First-principles data

Calculations on LaOH (#166) with r2SCAN yield a lowest optical phonon at the zone centre (negative if imaginary) of 98.28 cm⁻¹, a mean electronic relative permittivity of 4.374, a long-wavelength refractive index (mean over directions) of 2.091 and a birefringence (extraordinary less ordinary index) of -0.024.